LDA gives the (11-20) facet of AlTi2N MAX phase (thickness t = 7.5 Å) a mean density of states in a window of roughly ±0.2 eV centred on E_F of 0.656 states/eV per atom. r²SCAN gives the (001) surface of galena (PbS) [Fm-3m] (14.9 Å film) a surface energy γ of 0.25 J/m2. PBEsol predicts that Sn8Ge4PbSi3 [P3m1] has a mean density of states in a window of roughly ±0.4 eV centred on E_F of 0.230 states/eV per atom and an alloy formation enthalpy from the P3m1 parent compounds Sn2GeSi and Sn2GePb of -3.877 meV per atom. LDA predicts that a sheet of WMoSe4 [Pmma] (4 layers) has a harmonic mean of the directional hole effective masses of 0.819 m₀.